Crystal, Case, Method, Remark, Result
"ionization of neutral Pb(C6H6O7)(H2O)5 in water yielding the Pb(C6H5O7)(H2O)2⁻ anion, H⁺ and 3 H2O", "ligand, in any protonation state: citrate", ωB97M-V/SMD//B3LYP-D4 with 12 explicit outer waters, this method missed its lab check; the method's mean absolute error on like measurements is 1.6 log units, pKa value at 25 °C 3.1; standard Gibbs free energy of reaction at 25 °C 17.5 kJ mol⁻¹
dissociation of [Sc(C4H4O6)(H2O)4]⁺ into [Sc(C4H3O6)(H2O)4] and H⁺ in aqueous solution, "ligand, in any protonation state: L-tartrate", LC-ωPBE-D3(BJ)/SMD//B3LYP-D4 with no outer waters and a literature proton hydration energy, the same calculation in ωB97M-V/SMD missed its lab check; the method's mean absolute error on like measurements is 4.1 log units, pKa value at 25 °C 5.1
the aqueous equilibrium [Pb(C2H3O2)(H2O)3]⁺ ⇌ [Pb(C2H3O2)(OH)(H2O)] + H2O + H⁺, "ligand, in any protonation state: acetate", r2SCAN-D4/SMD//B3LYP-D4 with no outer waters and a literature proton hydration energy, the same calculation in ωB97M-V/SMD missed its lab check; the method's mean absolute error on like measurements is 4.0 log units, pKa value at 25 °C 7.6
dissociation of [Cr(C3H2O4)(H2O)4]⁺ into [Cr(C3H2O4)(OH)(H2O)3] and H⁺ in aqueous solution, "ligand, in any protonation state: malonate", ωB97M-V/SMD//B3LYP-D4 with 12 explicit outer waters, this method missed its lab check; the method's mean absolute error on like measurements is 1.6 log units, pKa value at 25 °C 6.5; standard Gibbs free energy of reaction at 25 °C 36.9 kJ mol⁻¹
dissociation of [Pt(HSO4)(H2O)3]⁺ into [Pt(SO4)(H2O)3] and H⁺ in aqueous solution, "ligand, in any protonation state: sulfate", DLPNO-CCSD(T)/CBS//B3LYP-D4 plus ωB97M-V/SMD solvation with no outer waters and a literature proton hydration energy, the same calculation in ωB97M-V/SMD missed its lab check; the method's mean absolute error on like measurements is 4.4 log units, pKa value at 25 °C -6.6
aqueous deprotonation step [TeO(C6H4O2)(OH)3]⁻ → [TeO2(C6H4O2)(OH)2]²⁻ + H⁺, "ligand, in any protonation state: catecholate", ωB97M-V/SMD//B3LYP-D4 with 12 explicit outer waters, this method missed its lab check; the method's mean absolute error on like measurements is 1.6 log units, pKa value at 25 °C 9.7; standard Gibbs free energy of reaction at 25 °C 55.1 kJ mol⁻¹
[Co(NO3)(H2O)5]2+ = [Co(NO3)(OH)(H2O)4]+ + H+ (aqueous), "ligand, in any protonation state: nitrate", ωB97M-V/SMD//B3LYP-D4 with 12 explicit outer waters, this method missed its lab check; the method's mean absolute error on like measurements is 1.6 log units, pKa value at 25 °C 4.6; standard Gibbs free energy of reaction at 25 °C 26.3 kJ mol⁻¹
dissociation of aqueous [Co(C6H5O7)(H2O)3] into H⁺ and [Co(C6H4O7)(H2O)3]⁻, "ligand, in any protonation state: citrate", ωB97M-V/SMD//B3LYP-D4 with no outer waters and a literature proton hydration energy, this method missed its lab check; the method's mean absolute error on like measurements is 4.1 log units, pKa value at 25 °C 5.3; standard Gibbs free energy of reaction at 25 °C 30.4 kJ mol⁻¹
dissociation of aqueous [Sn(C3H2O4)(OH)2(H2O)2] into H⁺ and [Sn(C3H2O4)(OH)3(H2O)]⁻, "ligand, in any protonation state: malonate", LC-ωPBE-D3(BJ)/SMD//B3LYP-D4 with no outer waters and a literature proton hydration energy, the same calculation in ωB97M-V/SMD missed its lab check; the method's mean absolute error on like measurements is 4.1 log units, pKa value at 25 °C 1.3
aqueous deprotonation with ligand loss [Au(C3H3O4)(OH)(H2O)2]⁺ → [Au(C3H2O4)(OH)(H2O)] + H2O + H⁺, "ligand, in any protonation state: malonate", LC-ωPBE-D3(BJ)/SMD//B3LYP-D4 with no outer waters and a literature proton hydration energy, the same calculation in ωB97M-V/SMD missed its lab check; the method's mean absolute error on like measurements is 4.1 log units, pKa value at 25 °C -6.5
aqueous equilibrium [Sr(H3SiO4)(H2O)6]⁺ + H2O ⇌ [Sr(H3SiO4)(OH)(H2O)6] + H⁺, "ligand, in any protonation state: silicate", ωB97M-V/C-PCM//B3LYP-D4 with no outer waters and a literature proton hydration energy, the same calculation in ωB97M-V/SMD missed its lab check, pKa value at 25 °C 14.8
the aqueous equilibrium [Pd(C2O4)(H2O)2] ⇌ [Pd(C2O4)(OH)(H2O)]⁻ + H⁺, "ligand, in any protonation state: oxalate", PBE0-D3(BJ)/SMD//B3LYP-D4 with 12 explicit outer waters, the same calculation in ωB97M-V/SMD missed its lab check; the method's mean absolute error on like measurements is 2.2 log units, pKa value at 25 °C 6.8
acid-base equilibrium Ce(C2O4)(H2O)7⁺ = Ce(C2O4)(OH)(H2O)4⁰ + 2 H2O + H⁺ in aqueous medium, "ligand, in any protonation state: oxalate", ωB97M-V/SMD//B3LYP-D4 with 12 explicit outer waters, this method missed its lab check; the method's mean absolute error on like measurements is 1.6 log units, pKa value at 25 °C 9.9; standard Gibbs free energy of reaction at 25 °C 56.8 kJ mol⁻¹
dissociation of aqueous [Au(C2H3O2)(H2O)] into H⁺ and [Au(C2H3O2)(OH)]⁻, "ligand, in any protonation state: acetate", PBE0-D3(BJ)/SMD//B3LYP-D4 with no outer waters and a literature proton hydration energy, the same calculation in ωB97M-V/SMD missed its lab check; the method's mean absolute error on like measurements is 4.1 log units, pKa value at 25 °C 5.4
dissociation of aqueous [MoO2(C2HO4)2(H2O)] into H⁺ and [MoO2(C2H2O4)(C2O4)(OH)]⁻, "ligand, in any protonation state: oxalate", r2SCAN-D4/SMD//B3LYP-D4 with no outer waters and a literature proton hydration energy, the same calculation in ωB97M-V/SMD missed its lab check; the method's mean absolute error on like measurements is 4.0 log units, pKa value at 25 °C -7.2
[Cr(C2HO4)(H2O)4]2+ = [Cr(C2O4)(H2O)4]+ + H+ (aqueous), "ligand, in any protonation state: oxalate", ωB97M-V/SMD//B3LYP-D4 with no outer waters and a literature proton hydration energy, this method missed its lab check; the method's mean absolute error on like measurements is 4.1 log units, pKa value at 25 °C -11.0; standard Gibbs free energy of reaction at 25 °C -62.7 kJ mol⁻¹
aqueous deprotonation step [Ru(SO4)2(H2O)4]⁻ → [Ru(SO4)2(OH)(H2O)3]²⁻ + H⁺, "ligand, in any protonation state: sulfate", r2SCAN-D4/SMD//B3LYP-D4 with no outer waters and a literature proton hydration energy, the same calculation in ωB97M-V/SMD missed its lab check; the method's mean absolute error on like measurements is 4.0 log units, pKa value at 25 °C 3.6
H⁺ release from [Cr(NH2OH)(H2O)5]³⁺ to form [Cr(NH2OH)(OH)(H2O)4]²⁺ in aqueous solution, "ligand, in any protonation state: hydroxylamine", LC-ωPBE-D3(BJ)/SMD//B3LYP-D4 with no outer waters and a literature proton hydration energy, the same calculation in ωB97M-V/SMD missed its lab check; the method's mean absolute error on like measurements is 4.1 log units, pKa value at 25 °C -2.2
the aqueous equilibrium [Sc(C3H3O4)(H2O)5]²⁺ ⇌ [Sc(C3H2O4)(H2O)4]⁺ + H2O + H⁺, "ligand, in any protonation state: malonate", ωB97M-V/SMD//B3LYP-D4 with no outer waters and a literature proton hydration energy, this method missed its lab check; the method's mean absolute error on like measurements is 4.1 log units, pKa value at 25 °C -3.8; standard Gibbs free energy of reaction at 25 °C -21.7 kJ mol⁻¹
dissociation of [Au(C2H3N3)(H2O)]⁺ into [Au(C2H3N3)(OH)] and H⁺ in aqueous solution, "ligand, in any protonation state: 1,2,4-triazole", PBE0-D3(BJ)/SMD//B3LYP-D4 with no outer waters and a literature proton hydration energy, the same calculation in ωB97M-V/SMD missed its lab check; the method's mean absolute error on like measurements is 4.1 log units, pKa value at 25 °C 5.0
aqueous deprotonation with ligand loss [Cr(C4H4O6)(H2O)4]⁺ → [Cr(C4H3O6)(H2O)3] + H2O + H⁺, "ligand, in any protonation state: L-tartrate", ωB97M-V/SMD//B3LYP-D4 with 12 explicit outer waters, this method missed its lab check; the method's mean absolute error on like measurements is 1.6 log units, pKa value at 25 °C 1.8; standard Gibbs free energy of reaction at 25 °C 10.3 kJ mol⁻¹
aqueous-phase deprotonation [Ba(H2O)9]²⁺ → [Ba(OH)(H2O)7]⁺ + H⁺ + H2O, -, PBE0-D3(BJ)/SMD//B3LYP-D4 with 12 explicit outer waters, the same calculation in ωB97M-V/SMD missed its lab check; the method's mean absolute error on like measurements is 2.2 log units, pKa value at 25 °C 9.5
dissociation of [Mg(C6H5O2)(H2O)4]⁺ into [Mg(C6H4O2)(H2O)4] and H⁺ in aqueous solution, "ligand, in any protonation state: catecholate", r2SCAN-D4/SMD//B3LYP-D4 with 12 explicit outer waters, the same calculation in ωB97M-V/SMD missed its lab check; the method's mean absolute error on like measurements is 2.6 log units, pKa value at 25 °C 4.9
aqueous-phase deprotonation [Au(C2HO4)(H2O)3]²⁺ → [Au(C2O4)(H2O)2]⁺ + H⁺ + H2O, "ligand, in any protonation state: oxalate", r2SCAN-D4/SMD//B3LYP-D4 with no outer waters and a literature proton hydration energy, the same calculation in ωB97M-V/SMD missed its lab check; the method's mean absolute error on like measurements is 4.0 log units, pKa value at 25 °C -20.4